Calculated properties

- cubic MgPd2Cu (1 1 0) surface in Fm-3m, slab thickness = 6.4 Å: HSE06 calculated bandgap energy 0.00 eV
- rhombohedral CoCuSn4 (11-20) surface in R-3m, slab thickness = 6.6 Å: HSE06 calculated bandgap energy 0.00 eV
- ZrPtGe in Pnma, (010) surface, 7.9 Å film: PBEsol calculated bandgap energy 0.00 eV
- tetragonal PtNi4Cu4 (1 1 0) surface in I4/mmm, slab thickness = 10.7 Å: PBEsol calculated bandgap energy 0.00 eV
- rhombohedral ordered Ba3.5Sr0.5IrS6 in R32: r2SCAN calculated bandgap energy 0.00 eV
- Zr4SO3H4Br4 in R3m: evGW@r2SCAN calculated bandgap energy 4.72 eV
- rhombohedral TiMoC in R3m: r2SCAN+SOC calculated bandgap energy 0.00 eV
- tetragonal CaZnGa3 in I4mm: HSEsol calculated bandgap energy 0.00 eV
- tetragonal NiZnAs (0 0 1) surface in P4/nmm, slab thickness = 5.5 Å: r2SCAN calculated bandgap energy 0.00 eV
- cubic TaMnCo2 (1 1 0) surface in Fm-3m, slab thickness = 6.2 Å: PBEsol calculated bandgap energy 0.00 eV
- Pd4AuIn in C2/m: r2SCAN+SOC calculated bandgap energy 0.00 eV
- orthorhombic BaCa2Au2 in Cmc2_1: PBEsol calculated bandgap energy 0.00 eV
- trigonal SrMn2F6 in P-31m: HSE06 calculated bandgap energy 4.65 eV
- CoPt2Ni4, (100) film, ~8 Å thick, indexed on the ordered crystal's axes, outermost Pt replaced by Au: HSE06 calculated bandgap energy 0.00 eV
- monoclinic La3Cu2Zn7 (1 0 0) surface in C2/m, slab thickness = 4.4 Å: r2SCAN calculated bandgap energy 0.00 eV
- rhombohedral rubidium hexachlorohafnate (0001) surface in R-3, slab thickness = 11.6 Å: N12-SX calculated bandgap energy 5.69 eV
- monoclinic Sb8Te3 in C2/m: rev-vdW-DF2 calculated bandgap energy 0.00 eV
- monoclinic Ir2AuZn3 in P2/m: HISS calculated bandgap energy 0.00 eV
- tetragonal Ag3SbO4 in P4_122: HSE06 calculated bandgap energy 1.20 eV
- rhombohedral ordered SrSi0.5Ge0.5H6 in R-3m: HSE06 calculated bandgap energy 2.08 eV
- tetragonal ordered ZnSe0.75Te0.25 in I-42m: DD-r2SCANH calculated bandgap energy 2.54 eV
- Rb3NiO2, (100) film, approx. thickness 9 Å, K instead of the outermost Rb: HISS calculated bandgap energy 1.43 eV
- rhombohedral MgTi2C (11-20) surface in R-3m, slab thickness = 4.6 Å: r2SCAN calculated bandgap energy 0.00 eV
- Co3Cu in P4/mmm, (110) surface, 7.0 Å film: HSE06 calculated bandgap energy 0.00 eV
- hexagonal BaGaAl (11-20) surface in P-6m2, slab thickness = 4.4 Å: HSE06 calculated bandgap energy 0.00 eV
- orthorhombic MgZr3 in Pmmn: HSE06 calculated bandgap energy 0.00 eV
- rhombohedral Mo3Co3Al2 (10-10) surface in R32, slab thickness = 6.0 Å: HSE12s calculated bandgap energy 0.00 eV
- MgScS2 in R-3m, (11-20) surface, 3.6 Å film: HSE06 calculated bandgap energy 0.00 eV
- orthorhombic phosphorus(V) bromide in Pbcm: HSE06 calculated bandgap energy 2.71 eV
- tetragonal MnCo4Ni4 (1 0 0) surface in I4/mmm, slab thickness = 7.4 Å: HSE06 calculated bandgap energy 0.00 eV
- Hf3IrAu2Al3 in P-62m, (10-10) surface, 5.8 Å film: HSE06 calculated bandgap energy 0.00 eV
- tetragonal LiZnSc4Ni2 in P4/mmm: PBEsol calculated bandgap energy 0.00 eV